Simulation summary

Calculations on interstitial O in bixbyite In2O3 (space group Ia-3) (net spin 1 μB at charge +1 and 0 μB at charge 0) with DD-r2SCAN (remark: the host also self-traps holes; such barriers missed their lab check, and real ones can be far lower) yield a hole capture barrier from Marcus theory (initial charge state 0) of 0.00 eV.

With PBE0-D3(BJ)//ωB97X-D3(BJ), we obtain for the reactant complex of the gas-phase protolysis Ir(acac)(cod) + HCl → Ir(cod)Cl + Hacac (singlet; Hacac: acetylacetone (enol), acac: acetylacetonate, cod: 1,5-cyclooctadiene) (remark: not checked against measurements) an enthalpy change from the free reactants at 298 K of -40.7 kJ/mol.

Calculations on the reaction [C7H5O]* + HfCp(NMe2)3 → NMe2* + [C7H5O]Hf(C5H5)(NMe2)2* (HfCp(NMe2)3 = (cyclopentadienyl)tris(dimethylamido)hafnium) at a full inhibitor layer of benzaldehyde (bound by benzaldehyde → C7H5O* + ½ H2; 2.5 per nm²), less one molecule per cell, on Ru(0001) (clean surface) (1.57 nm² cell) with r2SCAN+rVV10 (remark: an unconfirmed saddle) yield a Bader partial charge on the reacting Ru atom in the transition-state structure of 0.07 e, a Bader partial charge on the reacting O atom in the transition-state structure of -1.20 e, a Bader partial charge on the reacting Hf atom in the transition-state structure of 2.40 e and a Bader partial charge on the reacting N atom in the transition-state structure of -1.18 e.

With a mean-field microkinetic model on RPBE//rev-vdW-DF2 (worse than guessing on published processes), we obtain for two-step (AB) thermal ALD of Mo on single-crystal Mo(110), A = MoOCl3, B = CH3CH2OH (doses: 10 Pa for 2 s then 100 Pa for 10 s, with 5 s purges) (remark: this model missed its lab check; saturation is unsure, as dense layers rebuild the surface; no growth of Mo; that may be false, as this functional puts deposition too far uphill) a net number of Mo atoms deposited per unit area per cycle at 100 °C of 0.00 atoms/nm² and a net number of Mo atoms deposited per unit area per cycle at 300 °C of 0.00 atoms/nm².

Calculations on the TiSi2(131) surface step SiCl2I2(ad) → SiClI2(ad) + Cl(ad) (Strukturbericht C54, Si/Ti-terminated, cell edges a < b < c) with rev-vdW-DF2 (remark: this method missed its lab check; it probably has a faster way to split) yield a transition-state energy referenced to the vapor-phase reactant of -2.66 eV.

Calculations on H_N in AlN (charge -1, 1 unpaired electron, H relaxed off the site, like an interstitial beside a vacancy, no free-carrier scattering, 1e20 defects/cm³, averaged over directions) with HSE06 (partly with r2SCAN force constants) + T-matrix and Boltzmann transport (remark: the same calculation in r2SCAN missed its lab check on dopants that give free carriers; the defect's scattering is probably a little low; leaves out scattering by the defect's spin or reorientation; the change in the bonds probably reaches beyond the atoms calculated; from a small supercell, whose images affect the defect strongly; rough, as a distortion around the defect is nearly unstable) yield a κ_ph at 300 K for a 20 nm phonon-boundary scattering length of 26.1 W/mK, a κ_ph at 300 K for a 100 nm phonon-boundary scattering length of 48.2 W/mK and a κ_ph at 300 K for a 1000 nm phonon-boundary scattering length of 68.6 W/mK.

Calculations on the gas-phase dissociation Y(SMe)3⁺ → Y(SMe)2⁺ + SMe with ωB97M-V//ωB97X-D3(BJ) (remark: not checked against measurements) yield a dissociation energy (T = 0 K) of 1.58 eV.

Calculations on the transfer of one bromine atom from adsorbed Al(CH3CH(CH2)CH3)Br2 to the Al/Sc-terminated Al3Sc(111) surface leaving adsorbed Al(CH3CH(CH2)CH3)Br with rev-vdW-DF2 (remark: this method missed its lab check) yield an intrinsic activation energy of the surface step, from the adsorbed reactant of 0.05 eV and a transition-state energy referenced to the vapor-phase reactant of -2.07 eV.

Calculations on gadolinium-doped wurtzite AlN (8.33% of cation sites) ((0001) film at -1% biaxial strain, one quasi-random Al44Gd4N48 cell) with r2SCAN+rVV10 (remark: not checked against measurements) yield an a lattice parameter of 3.137 Å and a cell length c of 5.069 Å.

Calculations on a Zn atom (bonded to 3 O and 1 H; to 4 O without the defect; 1.95 Å from the defect) at an O vacancy holding two H (charge 0; as two H on metals; the missing O was bonded to 1 In and 3 Zn; nearest metals Zn at 1.9 Å, Zn at 2.1 Å, Zn at 2.3 Å, In at 2.6 Å and Zn at 3.1 Å) in amorphous In-Ga-Zn oxide (In:Ga:Zn = 1:1:4) with r2SCAN (remark: such values missed their lab check; a learned potential made the glass) yield a ⁶⁷Zn NMR quadrupolar coupling parameter C_Q of 37.5 MHz and an asymmetry parameter η of the electric field gradient tensor of 0.61.

With rev-vdW-DF2, we obtain for CH3OH on the (111) surface of rhodium precovered with 7.0 chlorine atoms per nm² (1.01 nm² cell) a Bader charge on the adsorbate (net) of 0.08 e, an adsorption-induced work function shift Δφ of -0.36 eV and a highest adsorbate normal-mode frequency (harmonic approximation) of 3077 cm-1.

Calculations on an isolated slab with 6 metal-atom layers built from bulk antipolar Pbca HfO2 in the (100) orientation (indexed on a 10.0 × 5.2 × 5.0 Å cell, with 2 NH3 taken up on each face per 26 Å² cell) with r2SCAN+rVV10 (remark: not checked against measurements; sensitive to the arrangement of H) yield a vacuum-level difference ΔE_vac between the two sides (absolute value) of 0.00 eV and an ionisation energy change ΔIE from the bare film (bulk band-edge reference, two-face average) of -2.58 eV.